[r²SCAN+rVV10] hydroxylated (0001) slab of hexagonal La2O3 (OH coverage: 10.0 nm⁻²), surface O atom (bonded to 2 La, and to Al of the adsorbate; 0.1 Å below the adsorbate-free surface's top heavy atom; one of 2 alike) beside the adsorbed product of the step O-H* + O-AlMeCl* → (O)2AlCl* + CH4 (earlier: AlMe2Cl monomer binds at O-H and loses Me as CH4), adsorbed at an areal density of 0.83/nm² (remark: one of several forms of this termination; the surface is metastable, as it has a lower form; the product may have lower forms): shortest bond length O-La = 2.39 Å, longest bond length O-La = 2.48 Å, bond length O-Al (to the adsorbate) = 1.74 Å